DFT results

- Al$_2$ScGaO$_6$ (R3): DFT-r2SCAN (remark: doubtful: it includes the strain energy of another functional's geometry) ΔE$_{mix}$ vs. R3 GaAl$_3$O$_6$ and R3 GaSc$_3$O$_6$ 35.78 meV atom⁻¹